First-principles data

Au5In2Sb2 (space group P-3m1), (11-20) surface, 4.1 Å film; r2SCAN; mean NN distance 2.757 angstrom; separation of the film's two opposite outermost atomic planes 2.902 angstrom; min. internuclear distance 2.747 angstrom
Sn3Ge2S5Se5 (space group Cm), sheet, 2 layers; r2SCAN+D3(BJ); mean NN distance 2.531 angstrom; geometric thickness (center to center of the outermost atoms) 9.273 angstrom; average layer spacing d_avg 6.078 angstrom